1. loss of one I atom from adsorbed SiH2I to the surface, forming SiH2* and I*, on Si-terminated Mo3Si(110): rev-vdW-DF2 (remark: this method missed its lab check) activation barrier from the adsorbed reactant 0.21 eV
2. CCHCHCHC(a) → CCHCCHC(a) + H(a) on the Ru(0001) facet: optB88-vdW//rev-vdW-DF2 (remark: the same calculation in rev-vdW-DF2 missed its lab check) activation barrier from the adsorbed reactant 1.29 eV
3. AlF2(a) → AlF(a) + F(a) on the Mo(321) facet: r2SCAN+rVV10//rev-vdW-DF2 (remark: the same calculation in rev-vdW-DF2 missed its lab check) activation barrier from the adsorbed reactant 0.09 eV
4. the reaction SiFI* → SiI* + F* on Ni/Si-terminated NiSi(111): rev-vdW-DF2 (remark: this method missed its lab check; the surface itself rearranges; an adsorbate has partly split) activation barrier from the adsorbed reactant 0.90 eV
5. elementary step CH2CHCCH* → CHCHCCH* + H* on Si-terminated MoSi2(10-11) (hexagonal phase): r2SCAN+rVV10//rev-vdW-DF2 (remark: the same calculation in rev-vdW-DF2 missed its lab check; a much lower path may exist) activation barrier from the adsorbed reactant 1.16 eV, energy of the transition state relative to the gas-phase reactant -2.81 eV
6. the reaction cyclo[C(CH2CH3)CH2CH2CH2CH]* → cyclo[C(CH2CH3)CH2CH2CHCH]* + H* on Ir(111): RPBE//rev-vdW-DF2 (remark: the reactant is unbound in this method, so this means little) activation barrier from the adsorbed reactant 0.52 eV
7. H loss from SiHCl2* to give SiCl2* and H* on the Si-terminated (210) facet of TiSi (axis convention b < c < a): r2SCAN+rVV10//rev-vdW-DF2 (remark: the same calculation in rev-vdW-DF2 missed its lab check) activation barrier from the adsorbed reactant 0.47 eV
8. SiI3OC(CH3)(CHC(CH3)(O))(a) fragmentation to acac(a) + SiI3(a) on (011)-oriented PtSi with a terminating layer of Si (axes chosen so that b < a < c), acac: acetylacetonate: optB88-vdW//rev-vdW-DF2 (remark: the same calculation in rev-vdW-DF2 missed its lab check; a lower, chelated state may have been missed; only an estimate, as no saddle converged) activation barrier from the adsorbed reactant 1.19 eV